Calculated properties

DFT (LDA) run on Al2 Se1 Te1 (R3m) finished: mean electron mass = 0.34 electron masses
DFT (r2SCAN) run on O4 Si1 Sn1 (Pc), (001) biaxial strain, ε = +2% finished: mean electron mass = 0.61 electron masses
DFT-PBEsol run on lanthanum copper oxyselenide (LaCuOSe) (P4/nmm), (110) biaxial strain, ε = -1.5% finished: mean electron mass = 0.54 electron masses
DFT-PBEsol run on S4 Se1 Zn5 (I-4m2), (001) biaxial strain, ε = -2.4% finished: mean electron mass = 0.15 electron masses
DFT (LDA) run on cubic perovskite strontium stannate, uniaxial [111] strain of +2%, laterally clamped finished: mean electron mass = 0.15 electron masses
DFT (r2SCAN) run on In1 N5 Sc4 (C2/m), (001) biaxial strain, ε = +1% finished: mean electron mass = 0.43 electron masses
GFN1-xTB (tight binding) run on W3MoS8 (P-6m2) (remark: doubtful: it relaxed to a cell whose proportions differ from the given one's by over 8%) finished: mean electron mass = 0.89 electron masses
DFT-PBE run on C1 Ge1 O4 (C2) finished: mean electron mass = 0.71 electron masses
mBJ run on MgZn3S3Se (R3m), +1.5% uniaxial strain along [1-100] finished: mean electron mass = 0.27 electron masses
DFT-PBE run on LiNbO3-type zinc metatitanate (R3c) (remark: doubtful) finished: mean electron mass = 2.06 electron masses
revTPSS run on lithium bismuthate (LiBiO3) (R-3), at the lattice parameters of LiNbO3 finished: mean electron mass = 0.35 electron masses
DFT-PBE run on HfZrSi2O8 (I-4m2), -4.5% biaxial strain in the (110) plane, other dimensions held finished: mean electron mass = 1.48 electron masses
DFT (r2SCAN) run on O8 Si1 Sn1 Ti2 (Pmmm), at p = 16 GPa finished: mean electron mass = 0.98 electron masses
DFT-PBEsol run on Bi1 Mg1 O5 V1 (P2_1/c), (001) biaxial strain, ε = +1.6% (remark: doubtful) finished: mean electron mass = 2.87 electron masses
DFT-PBE run on Hf1 O6 Pb1 Sn1 Sr1 (Pmmm), at p = 3 GPa (remark: doubtful) finished: mean electron mass = 0.52 electron masses
DFT-PBE run on Ba2InNbO6 (P4/mmm) (remark: doubtful: the gap is so narrow that the bands may be inverted) finished: mean electron mass = 0.46 electron masses